First-principles data

According to PET-OMat-S (machine-learned potential), CeAu₄ZnGa (P4/nmm) has a formation energy from the elements of -0.5 eV atom⁻¹.
According to DFT-r2SCAN, V2MoO8 (Cmm2) has an optical absorption threshold at 10 per micron of 2.619 eV, an absorption index k at 589 nm of 0.131 and a RI at 193 nm of 1.750.
According to DFT-r2SCAN, Re₆IrCo (P4/mmm) (using the Mn₆IrCo cell parameters) has a nearest-neighbor distance averaged over all atoms of 2.452 Å and a Re-site bond length averaged over the 12 nearest neighbours of 2.490 Å.
According to RPA@r²SCAN, Ti2InN (R3m) has a formation energy from the elements of -1.1 eV atom⁻¹.